First-principles data

Compound; System; Functional; Remark; Result
amorphous In-Ga-Zn oxide (In:Ga:Zn = 1:1:2); O atom (bonded to 1 In and 3 Zn at 1.93 to 2.13 Å), defect-free, quenched sample 7; r2SCAN with semicore states; "such values missed their lab check; a learned potential made the glass"; ¹⁷O quadrupole coupling constant (C_Q) 2.07 MHz
amorphous In-Ga-Zn-O (In:Ga:Zn = 2:1:1); "O atom (bonded to 1 In, 1 Ga and 2 Zn; 3.00 Å from the defect) at an O vacancy with one H 2.3 Å away (charge -1; as H on metal; the missing O was bonded to 1 In, 1 Ga and 1 Zn; the metals nearest to the vacant site are Ga at 1.6 Å, In at 1.8 Å, Zn at 2.6 Å, Zn at 2.9 Å and Ga at 3.4 Å)"; r2SCAN; "such values missed their lab check; a learned potential made the glass; metals trap two of the electrons, and in HSE06 such forms are almost never as stable as charge +1; the sign means little, as η is near 1"; "¹⁷O quadrupole coupling constant (C_Q) 2.66 MHz; EFG asymmetry parameter η 0.99"
amorphous gallium-zinc oxide (1:1 Ga:Zn); "O atom (bonded to 2 Ga and 1 Zn; 3.02 Å from the defect) (the lower in coupling of 2 such) at an O vacancy holding two H (charge 0; as two H on metals; the missing O was bonded to 2 Ga and 1 Zn; nearest metals Ga at 1.8 Å, Ga at 2.1 Å, Zn at 2.1 Å, Ga at 3.5 Å and Zn at 3.7 Å)"; r2SCAN; "such values missed their lab check; a learned potential made the glass"; "¹⁷O quadrupole coupling constant (C_Q) 4.48 MHz; EFG asymmetry parameter η 0.81"
InGaZnO4 quenched into the amorphous state at 270 K ps⁻¹; "O atom (bonded to 1 In and 2 Ga; 3.33 Å from the defect) at an O vacancy with one H 4.6 Å away (charge +1; as H on metal; the missing O was bonded to 1 In and 3 Zn; the metals nearest to the vacant site are Zn at 1.9 Å, Zn at 2.3 Å, In at 2.6 Å, Zn at 2.9 Å and Ga at 3.2 Å)"; LAK on r2SCAN geometries; "such values missed their lab check; a learned potential made the glass; includes a lasting rearrangement of the glass"; ¹⁷O quadrupole coupling constant (C_Q) 4.58 MHz
a-Ga2O3; "O atom (bonded to 3 Ga; 3.76 Å from the defect) at an O vacancy (charge 0; the missing O was bonded to 4 Ga; nearest metals Ga at 2.0 Å, Ga at 2.1 Å, Ga at 2.3 Å, Ga at 2.3 Å and Ga at 3.1 Å)"; r2SCAN; "such values missed their lab check; a learned potential made the glass"; "¹⁷O quadrupole coupling constant (C_Q) 4.73 MHz; EFG asymmetry parameter η 0.40"
amorphous In-Ga-Zn-O (In:Ga:Zn = 10:1:1); "O atom (bonded to 3 In and 1 Zn; 3.94 Å from the defect) at interstitial H (charge -1; as H on metal; nearest metals In at 1.8 Å, In at 2.6 Å, In at 2.9 Å, In at 3.0 Å and In at 3.1 Å)"; r2SCAN; "such values missed their lab check; a learned potential made the glass; the structure isn't a minimum in HSE06; usually not the lowest form at this charge"; "¹⁷O quadrupole coupling constant (C_Q) -1.02 MHz; EFG asymmetry parameter η 0.86"
amorphous gallium-zinc oxide (1:2 Ga:Zn); "O atom (bonded to 1 Ga and 3 Zn; 3.99 Å from the defect) at an O vacancy holding one H (charge +1; as H on metal; the missing O was bonded to 1 Ga and 3 Zn; nearest metals Ga at 1.8 Å, Zn at 2.3 Å, Zn at 2.4 Å, Zn at 2.5 Å and Zn at 3.6 Å)"; LAK on r2SCAN geometries; "such values missed their lab check; a learned potential made the glass; the sign means little, as η is near 1"; ¹⁷O quadrupole coupling constant (C_Q) -3.14 MHz
amorphous In-Ga-Zn-O (In:Ga:Zn = 1:3:2); O atom (bonded to 2 Ga and 1 Zn at 1.84 to 2.10 Å), quenched sample no. 8, free of defects; LAK on r2SCAN geometries; "such values missed their lab check; a learned potential made the glass"; ¹⁷O quadrupole coupling constant (C_Q) 3.29 MHz
amorphous indium-zinc oxide (1:5 In:Zn); "O atom (neighbours Zn at 1.98 Å (which has 4 O), Zn at 2.05 Å (4 O), Zn at 2.05 Å (4 O), In at 2.22 Å (5 O); 2.46 Å from the defect) at an O vacancy (charge +2; the missing O was bonded to 1 In and 3 Zn; nearest metals Zn at 2.2 Å, In at 2.3 Å, Zn at 2.3 Å, Zn at 2.5 Å and Zn at 3.3 Å)"; HSE06 on r2SCAN geometries; "such values missed their lab check; a learned potential made the glass"; "¹⁷O quadrupole coupling constant (C_Q) -1.40 MHz; EFG asymmetry parameter η 0.61"
amorphous indium-zinc oxide (1:2 In:Zn); O atom (bonded to 2 In and 2 Zn at 1.92 to 2.40 Å), quenched sample no. 7, free of defects; r2SCAN with semicore states; "such values missed their lab check; a learned potential made the glass; the sign means little, as η is near 1"; ¹⁷O quadrupole coupling constant (C_Q) 2.82 MHz
amorphous indium-gallium oxide (1:5 In:Ga); "O atom (bonded to 2 In and 2 Ga; 3.36 Å from the defect) at interstitial H (charge -1; as H on metal; nearest metals Ga at 1.5 Å, In at 2.3 Å, Ga at 2.3 Å, Ga at 3.5 Å and Ga at 3.5 Å)"; r2SCAN; "such values missed their lab check; a learned potential made the glass; usually not the lowest form at this charge; includes a lasting rearrangement of the glass"; "¹⁷O quadrupole coupling constant (C_Q) 2.33 MHz; EFG asymmetry parameter η 0.69"
amorphous In-Ga-Zn-O (In:Ga:Zn = 1:4:1); "O atom (bonded to 2 In and 1 Ga; to 2 In and 2 Ga without the defect; 2.75 Å from the defect) at an O vacancy holding two H (charge 0; as two H on metals; the missing O was bonded to 3 Ga; nearest metals Ga at 2.1 Å, Ga at 2.3 Å, Ga at 2.9 Å, Zn at 3.0 Å and Ga at 3.2 Å)"; HSE06 on r2SCAN geometries; "such values missed their lab check; a learned potential made the glass; includes a lasting rearrangement of the glass"; ¹⁷O quadrupole coupling constant (C_Q) 5.26 MHz
amorphous In-Ga-Zn-O (In:Ga:Zn = 3:1:1); "O atom (bonded to 3 In; 2.73 Å from the defect) at interstitial H (charge -1; as H on metal; nearest metals In at 1.8 Å, In at 1.9 Å, In at 3.1 Å, In at 3.3 Å and Ga at 3.4 Å)"; r2SCAN; "such values missed their lab check; a learned potential made the glass; usually not the lowest form at this charge"; "¹⁷O quadrupole coupling constant (C_Q) 3.94 MHz; EFG asymmetry parameter η 0.88"
amorphous Ga-Zn oxide (Ga:Zn = 2:1); "O atom (bonded to 2 Ga and 1 Zn; 3.23 Å from the defect) at interstitial H (charge +1; as a hydroxyl; nearest metals Ga at 2.4 Å, Ga at 2.6 Å, Zn at 2.6 Å, Ga at 2.6 Å and Zn at 3.2 Å)"; r2SCAN; "such values missed their lab check; a learned potential made the glass"; "¹⁷O quadrupole coupling constant (C_Q) 5.48 MHz; EFG asymmetry parameter η 0.47"
amorphous indium-zinc oxide (1:1 In:Zn); "O atom (bonded to 3 In and 1 Zn; 3.94 Å from the defect) at an O vacancy holding one H (charge -1; as H on metal; the missing O was bonded to 1 In and 2 Zn; nearest metals Zn at 1.7 Å, Zn at 1.9 Å, In at 2.1 Å, Zn at 3.3 Å and Zn at 3.5 Å)"; LAK on r2SCAN geometries; "such values missed their lab check; a learned potential made the glass; it may ionize in a larger cell; metals trap two of the electrons, and in HSE06 such forms are almost never as stable as charge +1"; ¹⁷O quadrupole coupling constant (C_Q) -1.29 MHz
amorphous In-Ga-Zn-O (In:Ga:Zn = 5:1:3); "O atom (bonded to 2 In and 1 Zn; 3.90 Å from the defect) at an O vacancy (charge 0; the missing O was bonded to 4 In; nearest metals In at 1.8 Å, In at 1.9 Å, In at 1.9 Å, In at 3.6 Å and In at 3.7 Å)"; LAK on r2SCAN geometries; "such values missed their lab check; a learned potential made the glass"; ¹⁷O quadrupole coupling constant (C_Q) 3.54 MHz
amorphous In-Ga-Zn-O (In:Ga:Zn = 2:3:1); "O atom (bonded to 2 In and 2 Zn; to 2 In and 1 Zn without the defect; 3.50 Å from the defect) at interstitial H (charge -1; as a hydroxyl; nearest metals Zn at 2.3 Å, Zn at 2.4 Å, In at 2.6 Å, Ga at 2.6 Å and Ga at 2.7 Å)"; HSE06 on r2SCAN geometries; "such values missed their lab check; a learned potential made the glass; metals trap two of the electrons, and in HSE06 such forms are almost never as stable as charge +1; includes a lasting rearrangement of the glass"; ¹⁷O quadrupole coupling constant (C_Q) 2.47 MHz
amorphous indium-zinc oxide (2:1 In:Zn); "O atom (of a hydroxyl; neighbours Zn at 2.05 Å (which has 4 O), In at 2.13 Å (6 O), In at 2.26 Å (5 O); H at 0.983 Å; 0.98 Å from the defect) at interstitial H (charge -1; as a hydroxyl; nearest metals In at 2.4 Å, In at 2.5 Å, Zn at 2.6 Å, In at 2.7 Å and In at 2.8 Å)"; HSE06 on r2SCAN geometries; "such values missed their lab check; a learned potential made the glass; it may ionize in a larger cell; metals trap two of the electrons, and in HSE06 such forms are almost never as stable as charge +1; includes a lasting rearrangement of the glass"; "¹⁷O quadrupole coupling constant (C_Q) -4.85 MHz; EFG asymmetry parameter η 0.17"
amorphous indium-gallium oxide (1:1 In:Ga); "O atom (bonded to 3 In and 1 Ga; 3.75 Å from the defect) at an O vacancy with one H 3.4 Å away (charge -1; as H on metal; the missing O was bonded to 3 In and 1 Ga; the metals nearest to the vacant site are In at 1.5 Å, In at 2.0 Å, Ga at 2.2 Å, In at 3.3 Å and Ga at 3.6 Å)"; LAK on r2SCAN geometries; "such values missed their lab check; a learned potential made the glass; metals trap two of the electrons, and in HSE06 such forms are almost never as stable as charge +1; the sign means little, as η is near 1"; ¹⁷O quadrupole coupling constant (C_Q) -1.47 MHz
amorphous In-Ga-Zn-O (In:Ga:Zn = 1:3:6); "O atom (bonded to 1 In, 2 Ga and 1 Zn; 2.83 Å from the defect) at an O vacancy holding two H (charge 0; as two H on metals; the missing O was bonded to 2 Ga and 1 Zn; nearest metals Ga at 1.8 Å, Ga at 1.9 Å, Zn at 2.5 Å, Ga at 2.6 Å and Zn at 3.2 Å)"; r2SCAN; "such values missed their lab check; a learned potential made the glass; the sign means little, as η is near 1"; "¹⁷O quadrupole coupling constant (C_Q) -4.19 MHz; EFG asymmetry parameter η 0.95"
amorphous In-Ga-Zn-O (In:Ga:Zn = 4:1:1); "O atom (bonded to 3 In and 1 Zn; 3.55 Å from the defect) at an O vacancy (charge +2; the missing O was bonded to 2 In and 1 Ga; nearest metals In at 2.0 Å, Ga at 2.1 Å, In at 2.7 Å, Zn at 3.1 Å and Ga at 3.1 Å)"; r2SCAN; "such values missed their lab check; a learned potential made the glass"; "¹⁷O quadrupole coupling constant (C_Q) -2.99 MHz; EFG asymmetry parameter η 0.68"
amorphous In-Ga-Zn-O (In:Ga:Zn = 2:1:3); "O atom (neighbours Ga at 1.87 Å (which has 4 O), Zn at 2.03 Å (4 O), In at 2.06 Å (3 O), Zn at 2.17 Å (4 O); 3.27 Å from the defect) at an O vacancy (charge +2; the missing O was bonded to 2 In and 2 Zn; nearest metals In at 2.4 Å, In at 2.4 Å, Zn at 2.6 Å, Zn at 3.4 Å and Zn at 3.5 Å)"; r2SCAN; "such values missed their lab check; a learned potential made the glass"; "¹⁷O quadrupole coupling constant (C_Q) -3.68 MHz; EFG asymmetry parameter η 0.46"
amorphous In-Ga-Zn-O (In:Ga:Zn = 1:1:4); "O atom (bonded to 1 In and 3 Zn; 3.53 Å from the defect) at an O vacancy holding one H (charge -1; as H on metal; the missing O was bonded to 1 In and 2 Zn; nearest metals Zn at 1.6 Å, Zn at 1.8 Å, In at 1.8 Å, In at 2.8 Å and Zn at 2.8 Å)"; LAK on r2SCAN geometries; "such values missed their lab check; a learned potential made the glass; metals trap two of the electrons, and in HSE06 such forms are almost never as stable as charge +1; the sign means little, as η is near 1"; ¹⁷O quadrupole coupling constant (C_Q) -2.13 MHz
amorphous gallium-zinc oxide (5:1 Ga:Zn); "O atom (bonded to 3 Ga; 3.27 Å from the defect) at an O vacancy holding one H (charge +1; as H on metal; the missing O was bonded to 3 Ga; nearest metals Ga at 1.6 Å, Ga at 1.9 Å, Ga at 3.0 Å, Ga at 3.2 Å and Ga at 3.6 Å)"; LAK on r2SCAN geometries; "such values missed their lab check; a learned potential made the glass; includes a lasting rearrangement of the glass"; ¹⁷O quadrupole coupling constant (C_Q) 5.02 MHz
amorphous indium-gallium oxide (2:1 In:Ga); "O atom (bonded to 2 In and 1 Ga; 2.39 Å from the defect) at interstitial H (charge -1; as a hydroxyl; nearest metals Ga at 2.4 Å, In at 2.6 Å, Ga at 2.8 Å, In at 3.0 Å and In at 3.1 Å)"; r2SCAN; "such values missed their lab check; a learned potential made the glass; metals trap two of the electrons, and in HSE06 such forms are almost never as stable as charge +1"; "¹⁷O quadrupole coupling constant (C_Q) 5.39 MHz; EFG asymmetry parameter η 0.82"
a-In2O3; "O atom (bonded to 4 In; 3.31 Å from the defect) at an O vacancy (charge 0; the missing O was bonded to 4 In; nearest metals In at 1.7 Å, In at 2.0 Å, In at 2.3 Å, In at 2.7 Å and In at 3.4 Å)"; r2SCAN; "such values missed their lab check; a learned potential made the glass"; "¹⁷O quadrupole coupling constant (C_Q) 2.33 MHz; EFG asymmetry parameter η 0.75"
amorphous indium-gallium oxide (3:1 In:Ga); O atom (bonded to 3 In and 1 Ga at 1.91 to 2.23 Å), quenched sample no. 5, free of defects; r2SCAN with semicore states; "such values missed their lab check; a learned potential made the glass"; ¹⁷O quadrupole coupling constant (C_Q) -1.39 MHz
amorphous In-Ga-Zn-O (In:Ga:Zn = 3:2:1); "O atom (bonded to 3 In and 1 Ga; 2.53 Å from the defect) at an O vacancy holding one H (charge -1; as H on metal; the missing O was bonded to 2 In and 2 Ga; nearest metals Ga at 1.6 Å, In at 2.1 Å, Ga at 2.2 Å, In at 2.8 Å and Zn at 3.4 Å)"; r2SCAN; "such values missed their lab check; a learned potential made the glass; it may ionize in a larger cell; metals trap two of the electrons, and in HSE06 such forms are almost never as stable as charge +1"; "¹⁷O quadrupole coupling constant (C_Q) 2.44 MHz; EFG asymmetry parameter η 0.38"
amorphous In-Ga-Zn oxide (In:Ga:Zn = 2:1:2); "O atom (bonded to 1 In, 1 Ga and 2 Zn; 3.18 Å from the defect) at interstitial H (charge -1; as H on metal; nearest metals Zn at 1.7 Å, Zn at 1.8 Å, In at 3.0 Å, Ga at 3.0 Å and In at 3.2 Å)"; HSE06 on r2SCAN geometries; "such values missed their lab check; a learned potential made the glass; usually not the lowest form at this charge"; ¹⁷O quadrupole coupling constant (C_Q) 3.08 MHz
amorphous indium-gallium oxide (1:2 In:Ga); O atom (bonded to 2 In and 2 Ga at 1.89 to 2.32 Å), quenched sample no. 6, free of defects; LAK on r2SCAN geometries; "such values missed their lab check; a learned potential made the glass"; ¹⁷O quadrupole coupling constant (C_Q) -2.86 MHz
amorphous In-Ga-Zn-O (In:Ga:Zn = 4:2:3); "O atom (bonded to 1 In, 1 Ga and 2 Zn; 3.41 Å from the defect) at interstitial H (charge +1; as a hydroxyl; nearest metals In at 2.6 Å, In at 2.7 Å, In at 2.8 Å, In at 2.9 Å and Ga at 3.1 Å)"; r2SCAN; "such values missed their lab check; a learned potential made the glass"; "¹⁷O quadrupole coupling constant (C_Q) -1.76 MHz; EFG asymmetry parameter η 0.27"
amorphous In-Ga-Zn-O (In:Ga:Zn = 5:1:6); "O atom (bonded to 2 In and 2 Zn; 2.94 Å from the defect) at an O vacancy with one H 2.5 Å away (charge -1; as H on metal; the missing O was bonded to 3 In; the metals nearest to the vacant site are In at 1.9 Å, In at 2.2 Å, In at 2.4 Å, In at 2.5 Å and Ga at 3.6 Å)"; HSE06 on r2SCAN geometries; "such values missed their lab check; a learned potential made the glass; it may ionize in a larger cell; metals trap two of the electrons, and in HSE06 such forms are almost never as stable as charge +1; includes a lasting rearrangement of the glass"; ¹⁷O quadrupole coupling constant (C_Q) -1.48 MHz